Calculated properties

Compound  System  Method  Remark  ε(0/-1) − E_VBM, 4H-SiC [eV]
interstitial hydrogen near the interfaces of SiO2 on the polar basal faces of 4H-SiC  1.5 Å into the amorphous SiO2 from interface 2, the C face, (000-1), of 4H-SiC against SiO2, bonded to 2 O at charge +1, bonded to 1 O at charge -1  HISS  one site in one model; a metastable level in HSE06; includes a wider rearrangement of the stack; the H stays a proton, with its electrons on the stack's own atoms; not converged with the cell's size; its depth differs with its charge; the same calculation in HSE06 missed its lab check  1.85